DFT results

Compound	Space group	System	measured	Theory	Remark	Result
Sm2PdP2	P63/mmc	-	-	r2SCAN meta-GGA	-	lowest principal value of ρ_e-ph at 300 K from the r2SCAN functional 41.96 μΩ cm
cubic Cs2RuCl6 (cesium hexachlororuthenate(IV))	No. 225	-	-	HSE06 hybrid DFT	-	computed electronic band gap 1.7 eV
AgI	P63mc	-	AgI (phase not stated): cohesive energy = 2.3 eV per atom; AgI (α (hexagonal), P63mc): density = 5.683 g/cm³ (303 K)	r²SCAN+rVV10	-	density ρ 6.13 g/cm^3; energy relative to the most stable decomposition products -96 meV atom⁻¹; cohesion energy 2.58 eV atom⁻¹
hexagonal Li4MgAu intermetallic	No. 191	(20-21)-oriented surface	-	r2SCAN meta-GGA	-	γ_surf 0.6 J m-2
orthorhombic Sr3Ag11 intermetallic	No. 71	-	-	r2SCAN meta-GGA	-	G-modulus 20 GPa; modulus of elasticity in tension 54 GPa
monoclinic AgZnGaSe3 (silver zinc gallium selenide)	No. 8	-	-	derived from AMSET without the carriers' screening of phonons (r²SCAN's bands fitted to HSE06's, with spin-orbit coupling), and from the phonons' Boltzmann equation (r²SCAN)	-	maximum n-type thermoelectric figure of merit at 600 K (κ_L scaled from 300 K) 0.274
orthorhombic HfTi2N3 (hafnium titanium nitride)	No. 71	-	-	r2SCAN meta-GGA	-	polarization contrast in reflectance at 633 nm 9 points; mean interband contribution to Im ε between 800 and 2500 nm 20.8; average C_abs/V of a small sphere in water (λ = 700–1350 nm) 1.8 μm² per μm³; average C_abs/V of a small sphere in water (λ = 400–700 nm) 47.3 μm² per μm³
monoclinic KSrAg2Te4 (potassium strontium silver telluride)	No. 9	-	-	HSE06 hybrid DFT	-	net magnetization 0.0 μB per atom
cubic ordered Mg0.75Cd0.25S	No. 215	-	-	HSE06 hybrid DFT	-	computed direct gap E_g^dir 3.77 eV
orthorhombic CaGaON	No. 29	-	-	Boltzmann equation in r²SCAN	-	relative coherence contribution to the lattice thermal conductivity at 300 K (BTE, r2SCAN) 8.70 %; κ_ph anisotropy ratio (max/min, 300 K, r2SCAN-BTE) 1.42; κ_lat along the lowest-conductivity axis (T = 300 K, BTE, r²SCAN) 5.91 W/(m·K); average phonon broadening relative to mode frequency at 300 K from the BTE with the r2SCAN functional 2.49 %; orientationally averaged κ_lat at 300 K from r2SCAN 7.16 W/(m·K)
rhombohedral Sc2BiS (scandium bismuth sulfide)	No. 166	-	-	r2SCAN meta-GGA	-	heat of formation -1.4 eV atom⁻¹
orthorhombic CaLu2O4 (calcium lutetium oxide)	No. 63	-	CaLu2O4 (CaFe2O4 type, Pnma): density = 8.09 g/cm³ (single crystal, X-ray diffraction)	r2SCAN meta-GGA	-	density ρ 8.08 g/cm^3; energy relative to the most stable decomposition products 44 meV atom⁻¹; cohesion energy 6.79 eV atom⁻¹
Pb3Mn5V2O16	P-3m1	(01-13) surface	-	r²SCAN+U	perhaps lowered by a distortion	γ_surf 0.7 J m-2
Ti5Ga3O	P63/mcm	-	-	DFT (PBEsol)	-	net magnetization 0.0 μB per atom
tetragonal V5Ru2Os intermetallic	No. 139	(114)-oriented surface	-	r²SCAN+rVV10	-	work function φ 4.9 eV
orthorhombic Er3Ni6Sn5 intermetallic	No. 71	-	-	r2SCAN meta-GGA	4f moments left out	net magnetization 0.0 μB per atom
tetragonal Ba3In2O6 (barium indium oxide)	No. 139	-	-	evGW0 from r²SCAN	-	E_g^dir (evGW₀) 3.28 eV
cubic CsBaCoF6 (cesium barium cobalt fluoride)	No. 216	-	-	r²SCAN+U	-	net magnetization 0.0 μB per atom
orthorhombic Y2CuGe4 (yttrium copper germanide)	No. 38	-	-	r²SCAN+rVV10	-	resistivity–mean free path product 22.2 10⁻¹⁶ Ω m²; ρλ along the best axis 16.7 10⁻¹⁶ Ω m²; ρ × λ (worst-case axis) 50.5 10⁻¹⁶ Ω m²; majority-minus-minority spin polarisation of the current 0.00 %
Y2AsBr2	R-3m	spin-orbit: if heavy	-	r2SCAN meta-GGA	-	ρ_ph(300 K) along the best-conducting direction (r2SCAN, SOC-corrected where applicable) 23.37 μΩ cm; resistivity along the most resistive direction divided by that along the least resistive (r²SCAN, any spin-orbit correction included) 262.62; Ziman resistivity ρ_e-ph at T = 77 K (r²SCAN plus SOC correction, if any) 5.85 μΩ cm; (1/ρ)(dρ/dT) of the phonon-limited resistivity at 300 K in r2SCAN with any SOC correction 0.357 % per K; r2SCAN Drude scattering time τ of electrons at 300 K, including any SOC correction 13.3 fs; plasma frequency ω_p (r²SCAN, with any spin-orbit correction) 3.24 eV
Mg2In2Se4S	P-3m1	-	-	r2SCAN meta-GGA	-	computed electronic band gap 1.2 eV
HfNbInC	P-3m1	-	-	r2SCAN meta-GGA	-	bulk modulus K 154 GPa
Sc10Ga3Sb3	P-62m	-	-	DFT (PBEsol)	-	net magnetization 0.0 μB per atom
tetragonal AuTl8 intermetallic	No. 139	-	-	DFT (PBEsol)	-	net magnetization 0.0 μB per atom